First-principles data

formula & space group & system & theory & remark & result \\
\hline
beta-Si3N4 & P63/m & Ti on Si's site next to a vacancy of N, on the N site with 3 Si neighbours at a mean 1.73 Å, net spin 0 μB at charge +3 and 1 μB at charge +2, in a metastable form at charge +2 & r2SCAN & it has rearranged away from the named sites; one charge is never the lowest (negative U); this method missed its lab check & transition level above valence band (+3/+2) 0.90 eV; transition level below conduction band (+3/+2) 4.09 eV \\
alpha-quartz silica & - & defect pair of Al substituting for Si and F substituting for O, energetically preferred configuration in each charge state & HSE06 & the pair may not be bound; its two charges lie on unlike sites or axes; not checked against measurements & transition level above valence band (0/-2) 6.69 eV \\
cubic BAs & F-43m & vanadium (V, which isn't a vacancy) on B's site, net spin 2 μB at charge 0 and 3 μB at charge -1, in a metastable form at charge -1 & r2SCAN & one charge would lose its carrier to a band; this method missed its lab check & transition level above valence band (0/-1) 1.45 eV; transition level below conduction band (0/-1) -0.08 eV \\
Ga on Mo's site in free-standing monolayer 2H-MoSe2 & - & - & rev-vdW-DF2 & such values missed their lab check & transition level above valence band (+1/0) -0.07 eV; transition level below conduction band (+1/0) 1.56 eV; transition level relative to the vacuum level (+1/0) -5.60 eV; transition level above valence band (0/-1) 0.85 eV; transition level below conduction band (0/-1) 0.64 eV; transition level relative to the vacuum level (0/-1) -4.68 eV \\